Simulation summary

Q: What does DFT-PBEsol give for a neutral Al vacancy in zinc-blende AlAs (space group F-43m) (32-atom cell, As-rich)?
A: The formation energy is 3.3 eV.

Task: estimate the SCAN result for a neutral Pt-on-S antisite (next to 1 Hf and 2 Pt) in HfPtS2Se2 (space group Pm) (24-atom cell, from the pure elements) (remark: doubtful: it includes the strain energy of another functional's geometry).
Answer: formation energy 1.5 eV

Task: estimate the DFT (LDA) result for a neutral Se vacancy (site 2 of 2) in NbSe2 (space group P63/mmc) (36-atom cell, Nb-rich) (remark: doubtful: it includes the strain energy of another functional's geometry).
Answer: formation energy 1.3 eV

Task: estimate the revPBE+D3(BJ) result for the neutral V_Na defect in nitratine (nitrate of soda) (supercell size: 40 atoms, reference: pure elements) (remark: doubtful: it includes the strain energy of another functional's geometry).
Answer: formation energy 5.1 eV

Q: What does DFT-r2SCAN give for the neutral S_Pb defect in PbSnS2 (space group Amm2, No. 38) (supercell size: 24 atoms, reference: pure elements)?
A: The formation energy is 2.8 eV.

Q: What does BLYP give for a neutral Al vacancy in PtCuAl4 (space group I422) (24-atom cell, from the pure elements) (remark: doubtful: it includes the strain energy of another functional's geometry)?
A: The formation energy is 0.8 eV.

Q: What does DFT (LDA) give for the neutral Si_Sn defect (site 3 of 3) in ordered Sn0.25Si0.75 (space group R3, No. 146) (24-site supercell, μ_Si at the Si-rich limit)?
A: The formation energy is 0.4 eV.

Q: What does PET-OMat-S (machine-learned potential) give for the neutral Cu_i defect in Ba2ZrSnO6 (space group I4/m, No. 87) (supercell size: 30 atoms, reference: pure elements)?
A: The formation energy is 4.2 eV.

Task: estimate the MACE-MPA-0 (machine-learned potential) result for the neutral Hf_i defect in ordered Hf0.25Zr0.5Ti0.25O2 (space group I-4, No. 82) (supercell size: 24 atoms, reference: pure elements).
Answer: formation energy 1.7 eV

Q: What does DFT-PBEsol give for a neutral Cd-on-Ca antisite in CaCdSi2O6 (space group C2/c) (40-atom cell, from the pure elements)?
A: The formation energy is 4.6 eV.

Q: What does DFT-PBEsol give for a neutral Y vacancy (next to 3 Ge) in Y10Ge3Si3 (space group P-62m) (32-atom cell, from the pure elements) (remark: doubtful: it includes the strain energy of another functional's geometry)?
A: The formation energy is 3.3 eV.

Task: estimate the DFT-r2SCAN result for the neutral V_Ca defect (6-fold site) in Ca3BN3 (space group P4/mmm, No. 123) (supercell size: 28 atoms, reference: pure elements) (remark: doubtful: it includes the strain energy of another functional's geometry).
Answer: formation energy 5.4 eV

Q: What does DFT (LDA) give for the neutral Se_Mo defect (next to 6 Se) in MoSeTe (space group P-6m2, No. 187) (supercell size: 24 atoms, reference: pure elements) (remark: doubtful: it includes the strain energy of another functional's geometry)?
A: The formation energy is 4.2 eV.

Q: What does DFT-PBEsol give for the neutral V_Al defect in TiRhCu2Al8 (space group P422, No. 89) (supercell size: 24 atoms, reference: pure elements)?
A: The formation energy is 0.1 eV.

Q: What does PET-MAD-S 1.6 (machine-learned potential) give for the neutral V_N defect (next to 3 Al and 1 In) in InAl2N2P (space group P3m1, No. 156) (supercell size: 24 atoms, reference: pure elements)?
A: The formation energy is 3.2 eV.

Q: What does DFT-r2SCAN give for the neutral Y_i defect in half-Heusler YNiBi (space group F-43m, No. 216) (supercell size: 24 atoms, reference: pure elements) (remark: doubtful: it includes the strain energy of another functional's geometry)?
A: The formation energy is 3.8 eV.

Task: estimate the SevenNet-0+D3(BJ) (machine-learned potential) result for the neutral V_Se defect in MoSSe (space group P-6m2, No. 187) (supercell size: 24 atoms, reference: pure elements).
Answer: formation energy 2.6 eV

Q: What does MACE-MPA-0 (machine-learned potential) give for the neutral Zn_Mg defect (site 2 of 2) in ordered Mg0.75Zn0.25O (space group Cmmm, No. 65) (supercell size: 32 atoms, reference: pure elements)?
A: The formation energy is 2.8 eV.

Q: What does PBE+D3(BJ) give for the neutral V_Br defect in ordered AgBr0.75Cl0.25 (space group Pm-3m, No. 221) (supercell size: 32 atoms, reference: pure elements)?
A: The formation energy is 1.9 eV.

Task: estimate the DFT-PBEsol result for the neutral V_I defect (site 2 of 2) in TlGeI3 (space group Cmcm, No. 63) (supercell size: 30 atoms, reference: pure elements) (remark: doubtful: it includes the strain energy of another functional's geometry).
Answer: formation energy 2.6 eV

Task: estimate the DFT-r2SCAN result for the neutral V_Co defect in CoNiSi4 (space group R-3m, No. 166) (supercell size: 24 atoms, reference: pure elements).
Answer: formation energy 3.1 eV

Q: What does MACE-MPA-0 (machine-learned potential) give for a neutral N vacancy (site 2 of 2) in beta-Si3N4 (space group P63/m) (28-atom cell, N-rich)?
A: The formation energy is 4.8 eV.

Q: What does PET-MAD-S 1.6 (machine-learned potential) give for a neutral Ge-on-Ru antisite (next to 1 Ge, 6 Ru and 6 Si) in Ru4GeSi3 (space group R3) (32-atom cell, from the pure elements)?
A: The formation energy is 1.6 eV.

Q: What does SCAN give for the neutral Li_i defect in ordered Si0.75Ge0.25O2 (space group C2, No. 5) (supercell size: 24 atoms, reference: pure elements) (remark: doubtful: it includes the strain energy of another functional's geometry)?
A: The formation energy is -0.1 eV.